Calculated properties

Compound & Space group & Theory & Result \\
\hline
zinc-blende AlP & F-43m & r2SCAN+rVV10 & splitting between the lowest and next conduction bands at the conduction band minimum 0.93 eV; smallest separation ΔE_min to the next band for near-edge hole states 0.00 eV; smallest principal effective mass of holes 0.59 m₀; largest principal effective mass of holes 0.59 m₀; absolute VBM offset between spin channels 0.00 eV; splitting between the top two valence bands at the VBM 0.00 eV \\
β-TaBiO4 & - & r2SCAN+rVV10 & splitting between the lowest and next conduction bands at the conduction band minimum 0.30 eV; smallest separation ΔE_min to the next band for near-edge hole states 0.20 eV; smallest principal effective mass of holes 0.74 m₀; largest principal effective mass of holes 11.36 m₀; absolute VBM offset between spin channels 0.00 eV; splitting between the top two valence bands at the VBM 0.48 eV \\
Ga2Si2O7 & C2/c & r2SCAN+rVV10 & splitting between the lowest and next conduction bands at the conduction band minimum 2.20 eV; smallest separation ΔE_min to the next band for near-edge hole states 0.00 eV; smallest principal effective mass of holes 3.86 m₀; largest principal effective mass of holes 11.78 m₀; absolute VBM offset between spin channels 0.00 eV; splitting between the top two valence bands at the VBM 0.18 eV \\
monoclinic Ba2O2F2 & C2/m, no. 12 & r2SCAN+rVV10 & splitting between the lowest and next conduction bands at the conduction band minimum 0.94 eV; smallest separation ΔE_min to the next band for near-edge hole states 0.03 eV; smallest principal effective mass of holes 1.66 m₀; absolute VBM offset between spin channels 0.00 eV; splitting between the top two valence bands at the VBM 0.04 eV \\
orthorhombic ZnGdCsTe3 & Cmcm, no. 63 & r2SCAN+rVV10 & splitting between the lowest and next conduction bands at the conduction band minimum 0.12 eV; smallest separation ΔE_min to the next band for near-edge hole states 0.15 eV; smallest principal effective mass of holes 0.19 m₀; largest principal effective mass of holes 2.67 m₀; absolute VBM offset between spin channels 0.00 eV; splitting between the top two valence bands at the VBM 0.21 eV \\
rhombohedral SnIn2ZnO6 & R3, no. 146 & r2SCAN+rVV10 & splitting between the lowest and next conduction bands at the conduction band minimum 4.16 eV; smallest separation ΔE_min to the next band for near-edge hole states 0.00 eV; smallest principal effective mass of holes 3.82 m₀; largest principal effective mass of holes 4.42 m₀; absolute VBM offset between spin channels 0.00 eV; splitting between the top two valence bands at the VBM 0.14 eV \\
orthorhombic BiSrO2Cl & Cmcm, no. 63 & r2SCAN+rVV10 & splitting between the lowest and next conduction bands at the conduction band minimum 0.76 eV; smallest separation ΔE_min to the next band for near-edge hole states 0.33 eV; smallest principal effective mass of holes 1.01 m₀; absolute VBM offset between spin channels 0.00 eV; splitting between the top two valence bands at the VBM 0.42 eV \\
defect chalcopyrite Ga2HgSe4 & I-4, no. 82 & DFT-r2SCAN & splitting between the lowest and next conduction bands at the conduction band minimum 1.51 eV; smallest separation ΔE_min to the next band for near-edge hole states 0.00 eV; smallest principal effective mass of holes 0.65 m₀; largest principal effective mass of holes 0.73 m₀; absolute VBM offset between spin channels 0.00 eV; splitting between the top two valence bands at the VBM 0.00 eV \\